m-hafnia, Cu_i-In_Hf complex, charge -1, spin 1/2, about C1 symmetry, nucleus: O with 4 Hf at 2.09 to 2.30 Å and 1 Cu at 2.27 Å, 2.27 Å from the atom with the most spin by r²SCAN on HSE06 geometries (remark: this charge is never the stable one; in a test radical the isotropic part was over 25% off the all-electron value) -> a_iso(¹⁷O) -54.0 MHz, anisotropic part b of the ¹⁷O hyperfine interaction (A∥ = a_iso + 2b) -9.87 MHz